SrRu₂SiAs [I4mm] by hybrid DFT (HSE06) => computed band-gap energy 0.0 eV